First-principles data

When BaRhCoSnSi in Imm2, orthorhombic is calculated with DFT-PBEsol, the density is 7.093 g/cm³, the mean distance to the nearest neighbour is 2.566 Å, the lattice constant a is 4.119 Å, the lattice constant b is 4.134 Å, the lattice constant c is 12.26 Å and the mean distance from the Ba site to its 22 nearest neighbours is 3.737 Å.
When MgLa2SiS6 in R-3 is calculated with DFT (r2SCAN), the density is 4.169 g/cm³, the mean distance to the nearest neighbour is 2.437 Å, the lattice constant a is 6.827 Å, the lattice constant c is 15.47 Å and the mean distance from the S site to its 2 nearest neighbours is 2.424 Å.
We ran DFT (r2SCAN) on Nb5W4 in P-3m1, trigonal and found that its density is 13.06 g/cm³, its mean distance to the nearest neighbour is 2.750 Å, its lattice constant a is 4.589 Å, its lattice constant c is 8.365 Å and its mean distance from the Nb site to its 8 nearest neighbours is 2.811 Å.
When CoAg2CuSn4 in P3m1, trigonal is calculated with DFT (r2SCAN), the density is 8.375 g/cm³, the mean distance to the nearest neighbour is 2.640 Å, the lattice constant a is 4.125 Å, the lattice constant c is 10.94 Å and the mean distance from the Ag site to its 8 nearest neighbours is 2.849 Å.
We ran DFT (r2SCAN) on InPd4BiSb2 in P1, triclinic and found that its density is 9.861 g/cm³, its mean distance to the nearest neighbour is 2.721 Å, its lattice constant a is 7.028 Å, its lattice constant b is 7.037 Å and its lattice constant c is 8.229 Å.
We ran DFT-PBEsol on ScInGaAlS6 in R3, rhombohedral and found that its density is 3.838 g/cm³, its mean distance to the nearest neighbour is 2.444 Å, its lattice constant a is 6.290 Å, its lattice constant c is 17.00 Å and its mean distance from the S site to its first shell of neighbours is 2.496 Å.
When MnFe2Ga in P4/mmm, tetragonal is calculated with DFT-PBEsol (remark: not the ground state), the density is 8.339 g/cm³, the mean distance to the nearest neighbour is 2.487 Å, the lattice constant a is 3.517 Å, the lattice constant c is 7.612 Å and the mean distance from the Fe site to its 12 nearest neighbours is 2.556 Å.
When Zr2IrPt3Si4 in P-4m2 is calculated with DFT (r2SCAN), the density is 11.13 g/cm³, the mean distance to the nearest neighbour is 2.491 Å, the lattice constant a is 3.880 Å, the lattice constant c is 10.62 Å and the mean distance from the Pt site to its first shell of neighbours is 2.426 Å.